rVV10 predicts that ruthenium tetroxide (I-42m, No. 121) (at 3 GPa) (remark: without LO-TO splitting) has an ω_max(Γ) of 918 cm^-1.
MACE-MPA-0 (machine-learned potential) predicts that PtAu2 (Immm, No. 71) (on the lattice of Rh2Pt) has a lowest optical-branch frequency at the BZ center (negative for an imaginary mode) of 112.7 cm^-1.
DD-RSH-CAM gives ZrMgTeO6 (P312, No. 149) (+3% biaxial strain in the (11-20) plane) a computed direct band gap of 6.067 eV.
PBEsol+D3(BJ)-ATM predicts that ScMgNO (P4/mmm, No. 123) (remark: doubtful) has a static dielectric constant of 31.3.
mTASK gives RaMgSbH (P3m1) a computed direct band gap of 3.542 eV.
RS-DDH gives Sr3Na3AsSb2 (P-62m, No. 189) a computed direct band gap of 1.677 eV.
HSE06 predicts that Ga2SbSe4 (I4/m, No. 87) has a computed E_g of 0.00 eV.
PET-MAD-S 1.6+D3(BJ) (machine-learned potential) predicts that LaRb2CsI6 (R3, No. 146) has a formation energy from the elements of -1.97 eV per atom.